First-principles data

GGA-PBEsol run on InCu3O2 (Cmce), (110) surface, 9.2 Å film finished: surface energy = 0.56 J/m²
GGA-PBEsol run on BaAgBi intermetallic (P4/nmm), (1 0 0) slab, 10.0 Å film finished: surface energy = 0.59 J/m²
r²SCAN run on Mg4Y3Cu2 intermetallic (C2/m), (1 0 0) slab, 7.7 Å film finished: surface energy = 0.95 J/m²
SevenNet-0 (machine-learned potential) run on ordered SrMg0.5Zn0.5(1 1 0) slab (Fm-3m), 8.4 Å film finished: surface energy = 0.25 J/m²
EAM (force field) run on Pd2Ni3 intermetallic (R-3m), (10-11) slab, 9.0 Å film finished: surface energy = 1.69 J/m²
r²SCAN+SOC run on ZrPtGe (zirconium platinum germanide) (P63mc), (11-20) slab, 6.4 Å film finished: surface energy = 2.04 J/m²
r²SCAN+SOC run on Sr2Ti2Bi2OF2(1 0 0) slab (I4/mmm), 6.1 Å film finished: surface energy = 0.93 J/m²
r²SCAN run on Zn2AlNO2(1 0 0) slab (Cmc21), 4.7 Å film finished: surface energy = 1.04 J/m²
GGA-PBEsol run on MgSc4AgZn2 intermetallic (R-3m), (11-20) slab, 11.9 Å film finished: surface energy = 1.33 J/m²
rev-vdW-DF2 run on CdHg2STe2(1 0 0) slab (Imm2), 8.9 Å film (remark: doubtful: it includes the strain energy of another functional's geometry) finished: surface energy = 0.27 J/m²
HSE run on Ti4CoPd intermetallic (P4/mmm), (1 1 0) slab, 8.5 Å film (remark: doubtful: it includes the strain energy of another functional's geometry) finished: surface energy = 1.98 J/m²
HSE run on ordered Cd0.25Zn0.75S0.5Se0.5(0 1 0) slab (Cm), 7.9 Å film finished: surface energy = 0.37 J/m²
r²SCAN+rVV10 run on TaNbMoMn intermetallic (P4mm), (1 1 0) slab, 8.8 Å film (remark: doubtful: the cells may be in different spin or electronic states, so their differences needn't come from the stated change) finished: surface energy = 3.12 J/m²
r²SCAN run on V3Cu (Cmmm), (100) surface, 9.2 Å film finished: surface energy = 2.63 J/m²
r²SCAN run on yttrium(III) telluride (Y2Te3) (Fddd), (0 1 0) slab, 12.1 Å film finished: surface energy = 0.39 J/m²
MACE-MPA-0 (machine-learned potential) run on BaFeSi3 (I4mm), (100) surface, 8.5 Å film finished: surface energy = 0.85 J/m²